We ran PBEsol on Mg2PdPt in P4/mmm and found that its e-ph-limited resistivity at room temperature, minimised over current direction is 2.68 μΩ·cm, its resistivity anisotropy ρ_max/ρ_min is 1.51, its phonon contribution to the electrical resistivity at 77 K (Ziman formula) is 0.64 μΩ·cm, its phonon-limited TCR at room temperature is 0.36 % per K, its Drude relaxation time at room temperature is 35.6 fs and its plasma frequency (PBEsol) is 6.30 eV. We ran r2SCAN, from the Fermi surface on SrPd₃Ga₂ in P6/mmm and found that its average plasma frequency ω_p is 4.88 eV.